DFT-r2SCAN gives an O atom (bonded to 1 In and 2 Ga; 3.05 Å from the defect) at an O vacancy holding one H (charge +1; as H on metal; the missing O was bonded to 1 In, 1 Ga and 2 Zn; nearest metals Zn at 1.6 Å, In at 2.2 Å, Zn at 2.6 Å, Ga at 3.1 Å and In at 3.4 Å) in amorphous InGaZnO4 (cooled at 270 K/ps) (remark: such values missed their lab check; a learned potential made the glass; includes a lasting rearrangement of the glass) a ¹⁷O quadrupolar coupling constant C_Q of 4.89 MHz and a quadrupolar asymmetry parameter η$_Q$ of 0.28.